First-principles data

r2SCAN+rVV10 run on BaF2(111), reaction Ba(NMe2)2* → Ba vacancy + Ba(NMe2)2(g) at a top Ba atom (originally bonded to 7 F), 1.48 nm² cell (remark: not checked against measurements) finished: desorption energy of the etching product = 4.99 eV
RPBE//r2SCAN+rVV10 run on rutile-structured SnO2(110) after surface fluorination to 9.3 F/nm², reaction Sn(tfac)2* + 2 F* → Sn vacancy + SnF2(tfac)2(g) (tfac = trifluoroacetylacetonate) at a top Sn atom (originally bonded to 5 O and 1 F), cell area 1.29 nm² (remark: not checked against measurements; a state may be metastable; sensitive to the slab's thickness) finished: desorption energy of the etching product = -1.17 eV
rev-vdW-DF2//r2SCAN+rVV10 run on fluorinated α-Al2O3(0001), θ(F) = 15.3 nm⁻², reaction Al(NH2)3* → Al vacancy + Al(NH2)3(g) at a top Al atom (originally bonded to 3 O and 3 F), cell area 1.37 nm² (remark: not checked against measurements) finished: desorption energy of the etching product = 4.38 eV
RPBE//r2SCAN+rVV10 run on AgCl(100) slab, reaction AgBr* → Ag vacancy + AgBr(g) at a top Ag atom (originally bonded to 4 Cl), cell area 1.81 nm² (remark: not checked against measurements; the whole slab distorted, so it may not be the real surface) finished: desorption energy of the etching product = 0.80 eV
rev-vdW-DF2//r2SCAN+rVV10 run on fluorinated m-ZrO2(-111) with 18.0 F/nm², reaction Zr(N2H4)* + 4 F* → Zr vacancy + ZrF4(N2H4)(g) at a top Zr atom (originally bonded to 6 F; already out on the surface, 6.4 Å from its lattice site), after surface restructuring, in a cell of 1.33 nm² (remark: not checked against measurements; a state may be metastable; includes a rearrangement of the surface; the surface has many rebuilt forms, and lower ones may exist; the surface is metastable, as it has a lower form) finished: desorption energy of the etching product = 2.16 eV
ωB97M-V//r2SCAN+rVV10 run on sixfold-coordinated site on ScF3(100), reaction Sc(py)* + 3 F* → Sc vacancy + ScF3(py)(g) (py = pyridine) at a top Sc atom (originally bonded to 6 F), cell area 1.62 nm² (remark: not checked against measurements; a state may be metastable; includes a rearrangement of the surface; the vacancy's form may be peculiar to r2SCAN+rVV10) finished: desorption energy of the etching product = 4.48 eV
HSE06-D3(BJ)//r2SCAN+rVV10 run on CuCl2(001) slab, reaction Cu(tfac)2* → Cu vacancy + Cu(tfac)2(g) (tfac = trifluoroacetylacetonate) at a top Cu atom (originally bonded to 4 Cl), cell area 1.67 nm² (remark: not checked against measurements; a lower magnetic state may exist; a state is an ion pair, not a neutral adsorbed molecule; its electronic state is in doubt) finished: desorption energy of the etching product = 0.78 eV
RPBE//r2SCAN+rVV10 run on HfF4(100) slab, reaction Hf(N2H4)* + 4 F* → Hf vacancy + HfF4(N2H4)(g) at a top Hf atom (originally bonded to 6 F), cell area 1.52 nm² (remark: not checked against measurements) finished: desorption energy of the etching product = 0.81 eV
ωB97M-V//r2SCAN+rVV10 run on 5-fold site on the GaF3(01-12) surface, reaction Ga(C2H5)3* → Ga vacancy + Ga(C2H5)3(g) at a top Ga atom (originally bonded to 5 F), cell area 2.01 nm² (remark: not checked against measurements; a state may be metastable) finished: desorption energy of the etching product = 2.24 eV
HSE06-D3(BJ)//r2SCAN+rVV10 run on SrF2(111) slab, reaction Sr(CF3COO)2* → Sr vacancy + Sr(CF3COO)2(g) at a top Sr atom (originally bonded to 7 F), cell area 1.29 nm² (remark: not checked against measurements) finished: desorption energy of the etching product = 5.89 eV
HSE06-D3(BJ)//r2SCAN+rVV10 run on β-ZrF4(100) plus one ZrF4 formula unit, reaction Zr(acnac)3* + F* → ZrF(acnac)3(g) (acnac = 4-iminopent-2-en-2-olate) at the added Zr atom (originally bonded to 6 F), cell area 1.54 nm² (remark: not checked against measurements; a state may be metastable) finished: desorption energy of the etching product = 3.29 eV
RPBE//r2SCAN+rVV10 run on surface-fluorinated bixbyite In2O3(111) (F coverage: 3.4 atoms/nm²), reaction In(tfac)3* → In vacancy + In(tfac)3(g) (tfac = trifluoroacetylacetonate) at a top In atom (originally bonded to 3 O and 3 F), cell area 1.78 nm² (remark: not checked against measurements; a state may be metastable) finished: desorption energy of the etching product = -1.22 eV
RPBE//r2SCAN+rVV10 run on non-crystalline HfOF2, reaction Hf(py)2* + 4 F* → Hf vacancy + HfF4(py)2(g) (py = pyridine) at a top Hf atom (originally bonded to 6 F), cell area 1.39 nm² (remark: not checked against measurements; a state may be metastable; one site of one small amorphous model) finished: desorption energy of the etching product = -0.20 eV
ωB97M-V//r2SCAN+rVV10 run on YF3(010) slab, reaction YI2* + F* → Y vacancy + YFI2(g) at a top Y atom (originally bonded to 8 F), cell area 1.66 nm² (remark: not checked against measurements) finished: desorption energy of the etching product = 6.54 eV
HSE06-D3(BJ)//r2SCAN+rVV10 run on β-PbF2 (111) surface, reaction Pb(acac)2* → Pb vacancy + Pb(acac)2(g) at a top Pb atom (originally bonded to 7 F), cell area 1.35 nm² (remark: not checked against measurements; a state may be metastable; may include a rearrangement of the surface; the vacancy's form may be peculiar to r2SCAN+rVV10) finished: desorption energy of the etching product = 2.80 eV
rev-vdW-DF2//r2SCAN+rVV10 run on α-PdCl2 (110), reaction Pd(OCH3)* + Cl* → Pd vacancy + PdCl(OCH3)(g) at a top Pd atom (originally bonded to 4 Cl), cell area 1.55 nm² (remark: not checked against measurements) finished: desorption energy of the etching product = 4.50 eV
rev-vdW-DF2//r2SCAN+rVV10 run on β-ZrF4 (-111) surface, reaction ZrH3* + F* → Zr vacancy + ZrH3F(g) at a top Zr atom (originally bonded to 6 F), cell area 1.80 nm² (remark: not checked against measurements) finished: desorption energy of the etching product = 2.90 eV
HSE06-D3(BJ)//r2SCAN+rVV10 run on CoCl2(10-14) with a single CoCl2 unit added, reaction CoI* + Cl* → CoClI(g) at the added Co atom (originally bonded to 4 Cl), cell area 1.49 nm² (remark: not checked against measurements) finished: desorption energy of the etching product = 1.41 eV
r2SCAN+rVV10 run on NiF2(110), reaction Ni(Me2amd)2* → Ni vacancy + Ni(Me2amd)2(g) (Me2amd = N,N'-dimethylacetamidinate) at a top Ni atom (originally bonded to 5 F), 1.20 nm² cell (remark: not checked against measurements; crowded by its periodic images) finished: desorption energy of the etching product = 4.63 eV